Calculated properties

Q: What does DD-PBE0 on HSE06 geometries give for a N(O)-Ta(Hf) pair in ferroelectric orthorhombic hafnia (charge +1, spin 1/2, on the O site with 3 Hf at a mean 2.10 Å, about C1 symmetry, nucleus: Hf with 6 O at 2.03 to 2.24 Å and 1 N at 2.26 Å, 2.26 Å from the atom with the most spin) (remark: the electron may be partly the host's own)?
A: The site spin magnetisation (Voronoi-cell integration) is -0.006 electrons.

Task: estimate the harmonic transition-state theory on r2SCAN+rVV10//rev-vdW-DF2 result for the reaction Rh(EtCp)(chd)* → Rh(EtCp)* + chd* on Rh(100) (chd: 1,3-cyclohexadiene) (remark: the same calculation in rev-vdW-DF2 missed its lab check on barriers; the path may rise further; only an estimate, as no saddle converged).
Answer: log10 of the forward rate constant in s⁻¹ at 200 °C 10.7, log10 of the forward rate constant in s⁻¹ at 300 °C 11.0, log10 of the forward rate constant in s⁻¹ at 400 °C 11.2, 300 °C reverse rate constant per site at unit coverages, log10(k/s⁻¹) -13.6 and log10 of the reactive sticking coefficient at 300 °C 0.0

Task: estimate the HSE result for an As(Ga)-Ga(As) pair in zinc-blende gallium arsenide [F-43m] (charge -1, spin 1/2, about C3v symmetry, nucleus: Ga with 3 Ga at 2.39 Å and 1 As at 2.49 Å, part of the defect, 4.03 Å from the atom with the most spin) (remark: this charge is never the stable one).
Answer: site spin magnetisation (Voronoi-cell integration) 0.033 electrons, s contribution to the site's PAW-sphere spin magnetisation -0.001 electrons, atomic p spin population ρp (PAW sphere) 0.024 electrons and atomic d spin population ρd (PAW sphere) -0.001 electrons

Q: What does HSE give for a Mg(Al)-Y(Al) pair in sapphire (aluminum oxide) (charge 0, spin 1/2, about C1 symmetry, nucleus: O with 2 Al at 1.85 to 1.92 Å, 1 Mg at 2.00 Å and 1 Y at 2.11 Å, 2.22 Å from the atom with the most spin)?
A: The atomic p spin population ρp (PAW sphere) is 0.250 electrons.

Task: estimate the HSE result for a gallium dangling bond back-bonded to three nitrogen atoms near the interface of SiO2 on polar Al0.25Ga0.75N faces (0.6 Å into the Al0.25Ga0.75N from interface 1, the metal face, (0001), of Al0.25Ga0.75N against SiO2, total charge 0, reaction: among the atoms of Ga-H + HF, a step that breaks Ga-H and O-H and forms Al-F, Ga-O, Ga-O and H-H) (remark: one path at one site in one model; a more direct path may be much lower; may include a change elsewhere in the stack; more than one step, with one saddle converged; not checked against measurements).
Answer: ΔE‡ (forward) 0.88 eV and activation energy of the reverse reaction 0.28 eV

Q: What does r2SCAN+rVV10//rev-vdW-DF2 give for CpIr(COD)* + O* -> CpIr(cyclo[CCH2CH2CHCHCH2CH2CH])* + OH* on iridium(100) (cod: 1,5-cyclooctadiene) (remark: the same calculation in rev-vdW-DF2 missed its lab check; a lower path, on which other bonds change too, may exist; a much lower path may exist)?
A: The barrier height from the separately adsorbed reactants is 2.07 eV.

Task: estimate the result of a mean-field microkinetic model on r2SCAN+rVV10//rev-vdW-DF2 (worse than guessing on published processes) for thermal ALD of MoSi2 on Si-terminated hexagonal MoSi2(10-11) from Mo(N(CH3)2)4, then SiH4, then H2 (doses: 10 Pa for 2 s then 100 Pa for 10 s then 100 Pa for 10 s, with 5 s purges) (remark: this model missed its lab check; growth from the precursor alone may be false; the model has no sink for the precursor's carbon, so any that stays limits growth; saturation is unsure, as dense layers rebuild the surface; unlimited, CVD-like growth from an endless supply of gas, off the film's composition, with solid Mo2C favoured).
Answer: net per-cycle Mo growth at 200 °C 2000 atoms/nm² and net per-cycle Si growth at 200 °C 220 atoms/nm²

Task: estimate the r2SCAN+rVV10 on rev-vdW-DF2 geometries result for an ordered monolayer of the phosphonic acid C11H23O3P (R-PO(OH)2 → RPO3H* + ½ H2, R = undec-10-enyl) on bare W(110) (4.72 molecules per nm², 1 per cell) (remark: not checked against measurements).
Answer: grafting energy per molecule from the vapour onto the ungrafted surface (favourable when negative) -3.95 eV and Φ_bare 5.02 eV

Task: estimate the RPBE//rev-vdW-DF2 result for the TiSi2(131) surface step SiI2N(CH3)2(ad) → SiIN(CH3)2(ad) + I(ad) (Strukturbericht C54, Si/Ti-terminated, cell edges a < b < c) (remark: not checked against measurements; an adsorbate has partly split; a bond is so stretched that an adsorbate may be little more than its pieces).
Answer: reaction energy relative to isolated adsorbed species, without coadsorbate interactions -1.39 eV

Q: What does binary-encounter-Bethe (BEB) theory on G0W0 levels//ωB97X-D3(BJ) give for gaseous RhCp(C2H4)2 (name: (cyclopentadienyl)bis(ethylene)rhodium) (remark: not checked against measurements)?
A: The total electron-impact ionization cross section at 50 eV is 30.5 Å², the total electron-impact ionization cross section at 70 eV is 31.8 Å², the total electron-impact ionization cross section at 100 eV is 30.7 Å², the total electron-impact ionization cross section at 200 eV is 24.2 Å², the total electron-impact ionization cross section at 500 eV is 14.2 Å² and the total electron-impact ionization cross section at 1000 eV is 8.57 Å².

Q: What does r2SCAN+rVV10 give for an N atom (in C2H6N; bonded to 2 C, and to 2 Ta of the surface) of the adsorbed product of the step Hf(NMe2)4 → Hf(NMe2)3* + NMe2* on bare Ta(110) (coverage 0.81 per nm²) (remark: the product may have lower forms)?
A: The smallest bonded N–C distance is 1.47 angstrom, the distance from N to its farthest bonded C neighbor is 1.48 angstrom, the d_min(N_ads–Ta_surf) is 2.24 angstrom, the length of the longest bond from nitrogen to surface tantalum is 2.25 angstrom and the z coordinate relative to the highest non-hydrogen atom of the slab without adsorbate is 1.9 angstrom.

Q: What does HSE give for Ge on S's site in galena (PbS) [Fm-3m] (with the pure elements as reservoirs) (remark: not checked against measurements)?
A: The charge-state +2 formation energy (EF at the VB maximum) is 3.25 eV.

Q: What does LAK on r2SCAN geometries give for an O atom (bonded to 2 In, 1 Ga and 1 Zn at 1.89 to 2.19 Å) in amorphous InGaZnO_x (In/Ga/Zn molar ratio 3/2/1) (melt-quench model no. 3, without defects) (remark: such values missed their lab check; a learned potential made the glass)?
A: The oxygen-17 quadrupolar coupling C_Q is 1.65 MHz.

Q: What does DD-PBE0 on HSE06 geometries give for a Sc(Al)-Si(Al) pair in wurtzite aluminum nitride [P6_3mc] (charge 0, spin 1/2, about C1 symmetry, nucleus: Al with 4 N at 1.90 to 1.94 Å, 2.94 Å from the atom with the most spin) (remark: the isotropic part lacks core polarization)?
A: The ²⁷Al isotropic hyperfine coupling constant is 36.1 MHz and the ²⁷Al anisotropic hyperfine constant b (A∥ = a + 2b) is 11.4 MHz.

Q: What does RPBE give for an O3≡Si• dangling bond near the SiO2/Si0.5Ge0.5(001) interface, with the Si0.5Ge0.5 pseudomorphically strained to Si (3.6 Å into the amorphous SiO2 from interface 2, total charge 0, reaction: Si• + H2S → Si-SH + H) (remark: one path at one site in one model; an end point may not be fully relaxed; not checked against measurements)?
A: The reaction energy ΔEr (EFS − EIS) is 0.31 eV.

Q: What does binary-encounter-Bethe (BEB) theory on G0W0 levels//ωB97X-D3(BJ) give for gaseous In(NCO)2 (name: bis(isocyanato)indium) (remark: not checked against measurements)?
A: The total electron-impact ionization cross section at 70 eV is 13.1 Å², the total electron-impact ionization cross section at 100 eV is 13.4 Å², the total electron-impact ionization cross section at 200 eV is 11.4 Å², the total electron-impact ionization cross section at 500 eV is 7.18 Å² and the total electron-impact ionization cross section at 1000 eV is 4.48 Å².

Q: What does HSE06 on r2SCAN+rVV10 geometries give for Sr-doped tetragonal (P42/nmc) ZrO2 with Sr on 6.25% of cation sites and compensating vacancies on 3.12% of O sites (in-plane lattice fixed to the polar phase's (001) plane at 0% biaxial strain, most stable orientation of this phase, one Zr30Sr2O62 special quasirandom structure) (remark: not checked against measurements; the tetragonal cell is distorted, and is tetragonal only on average)?
A: The highest occupied level relative to that of the polar Pca2_1 film, aligned at the anions is -0.09 eV and the E_CBM − E_CBM(polar Pca21 film), aligned at the anions is 0.41 eV.

Task: estimate the r2SCAN+rVV10//rev-vdW-DF2 result for the surface reaction Si3H8* → SiH3SiH2SiH2* + H* over NiSi(111) (Ni/Si termination) at an acac coverage of 1.9 per nm² (1.54 nm² cell, acac: acetylacetonate) (remark: not checked against measurements; an adsorbed state may be short-lived).
Answer: reaction energy relative to isolated adsorbed species, without coadsorbate interactions -1.40 eV

Task: estimate the result of a collision-limit estimate on ωB97M-V//PBE0-D3(BJ) for the gas-phase reaction [Zr(vinyl)4]2 → 2 Zr(vinyl)4 (remark: not checked against measurements).
Answer: upper bound on log10(k∞/s⁻¹) at 200 °C 12.5

Q: What does HSE give for Zn_Hf point defect close to the interface of amorphous HfO2 on amorphous InGa3Zn2O8 (d = 1.0 Å from interface 1 into a-HfO2, local coordination 5 × O) (remark: one site in one model; involves a charge at which the stack's own anions bond to each other; not converged with the cell's size; this method missed its lab check; includes rebonding)?
A: The ΔQ (0/-2) is 14.8 amu^½ Å.

Q: What does r2SCAN+rVV10 give for GdScO3 (perovskite) ((110)-oriented film under -2% biaxial strain, Pnma phase) (remark: not checked against measurements)?
A: The average Gd bond length is 2.364 angstrom, the minimum Gd bond distance d_min is 2.240 angstrom, the effective coordination number (ECoN) of Gd is 6.2, the maximum atomic displacement of Gd relative to its ideal position is 0.37 angstrom, the average Sc bond length is 2.088 angstrom and the minimum Sc bond distance d_min is 2.074 angstrom.

Task: estimate the transition-state theory on HSE06-D3(BJ)//r2SCAN+rVV10 result for the reaction La-O-H* + TiCl4 → La-O-TiCl3* + HCl (next cycle's ligand exchange; following O-H* + LaCp3 → O-La(C5H5)2* + CpH and then O-La(C5H5)2* + H2O → O-La(C5H5)(OH)* + CpH and then O-La(C5H5)(OH)* + H2O → O-La(OH)2* + CpH; the grafted La is bonded to two O and two OH of the surface) on α-cristobalite SiO2(101) with 4.9 single silanols per nm² (1.63 nm² cell) (remark: r2SCAN+rVV10 missed its lab check on barriers; a lower path may exist; the products lie above the transition state; the starting surface has a lower form).
Answer: log10 of the rate constant (s⁻¹) for reaction from the adsorbed state at 100 °C 4.3, log10 of the rate constant (s⁻¹) for reaction from the adsorbed state at 200 °C 6.2, log10 of the rate constant (s⁻¹) for reaction from the adsorbed state at 300 °C 7.4 and log10 of the rate constant (s⁻¹) for reaction from the adsorbed state at 400 °C 8.3

Q: What does DD-PBE0 on HSE06 geometries give for a P(Si)-Ti(Si) pair in β-silicon nitride [P6_3/m] (charge 0, spin 1/2, about C1 symmetry, nucleus: Si with 4 N at 1.68 to 1.76 Å, 2.99 Å from the atom with the most spin)?
A: The site spin magnetisation (Voronoi-cell integration) is 0.013 electrons.

Task: estimate the r²SCAN result for an O atom (bonded to 1 In and 3 Zn; 3.44 Å from the defect) at interstitial H (charge +1; as a hydroxyl; nearest metals Ga at 2.3 Å, Ga at 2.6 Å, In at 2.8 Å, Zn at 2.9 Å and In at 3.0 Å) in amorphous InGaZnO4 (cooled at 3 K/ps) (remark: such values missed their lab check; a learned potential made the glass; includes a lasting rearrangement of the glass).
Answer: oxygen-17 quadrupolar coupling C_Q -2.24 MHz and asymmetry parameter η of the electric field gradient tensor 0.56